ZnLiAs [Pnma, no. 62]; r²SCAN; magnetic moment per atom 0.00 Bohr magnetons per atom
Bi₄Te₂O₉Br₂ [P4mm, no. 99]; r2SCAN+rVV10; magnetic moment per atom 0.00 Bohr magnetons per atom
NaCu2S2 [I4/mmm]; r²SCAN; magnetic moment per atom 0.00 Bohr magnetons per atom
IrNiLa₂Si₂ [Imm2, no. 44]; PBEsol; magnetic moment per atom 0.00 Bohr magnetons per atom
ZrNI [P2₁/c, no. 14]; r2SCAN+rVV10; magnetic moment per atom 0.00 Bohr magnetons per atom
MgCaN₂H₂ [P3m1, no. 156]; r²SCAN; magnetic moment per atom 0.00 Bohr magnetons per atom
CaTeBrF [P222₁, no. 17]; r2SCAN+rVV10; magnetic moment per atom 0.00 Bohr magnetons per atom
Th₂SrBaN₄ [R3̄m, no. 166]; r2SCAN+rVV10; magnetic moment per atom 0.00 Bohr magnetons per atom